compound, space group, system, theory, refractive index (RI), birefringence δ
orthorhombic nickel orthoborate, #58, on the r2SCAN+U structure, "r2SCAN+U with independent particles and HSE06's gap, at long wavelengths", 1.86, 0.0334